Computed values

formula & symmetry & functional & result \\
\hline
Tl$_2$NiPtO$_6$ & C2/m & HSE06 & maximum absolute site-projected moment within Ni spheres 1.70 μ_B \\
MnThBr$_6$ & P$\bar{3}$1m & HSE06 & maximum absolute site-projected moment within Mn spheres 4.56 μ_B \\
Cs2RbMnF6 & I4/m & HSE06 & maximum absolute site-projected moment within Mn spheres 3.31 μ_B \\
CaBi$_2$RhO$_6$ & P2$_1$/c & HSE06 & maximum absolute site-projected moment within Rh spheres 0.56 μ_B; maximum absolute site-projected moment within O spheres 0.10 μ_B \\
Mg$_2$MnO$_2$(BO$_3$) & Pbam & HSE06 & maximum absolute site-projected moment within Mn spheres 3.33 μ_B \\
MnNbVO$_6$ & P2$_1$/m & HSE06 & maximum absolute site-projected moment within Mn spheres 4.12 μ_B; maximum absolute site-projected moment within V spheres 0.10 μ_B \\
Ba$_3$Mn$_2$RuO$_9$ & R3m & HSE06 & maximum absolute site-projected moment within Mn spheres 2.59 μ_B; maximum absolute site-projected moment within Ru spheres 1.13 μ_B; maximum absolute site-projected moment within O spheres 0.10 μ_B \\
CuZrF6 & I4/mmm & HSE06 & maximum absolute site-projected moment within Cu spheres 0.86 μ_B \\